Simulation summary

compound  case  theory  remark  result
HCOO on the (111) surface of iridium precovered with 7.8 chlorine atoms per nm²  surface cell area 1.03 nm²  RPBE//rev-vdW-DF2  the same calculation in rev-vdW-DF2 missed its lab check on clean surfaces; the search may have missed a lower arrangement of the layer  energy of formation from H2O(g), CH4(g) and H2(g) 3.30 eV; adsorption energy difference from the bare surface (positive if weaker) 1.27 eV
vacant Si site near the interface of SiO2 on 4H-SiC(11-20)  0.7 Å into the 4H-SiC from interface 1, at a site bonded to 3 C + 1 O, Fermi level at the VBM of 4H-SiC, against Si  HISS  one site in one model; the defect moves or rebonds away from this site; includes a wider rearrangement of the stack; not checked against measurements  formation energy (q = +2) 0.93 eV; formation energy (q = +1) 2.54 eV; formation energy (q = 0) 6.11 eV